formula & method & E_B [eV] \\
\hline
threefold F in HfO2, 3 nm on 1.45 nm of SiO2 with a dipole of −0.14 V & HSE & 0.000 \\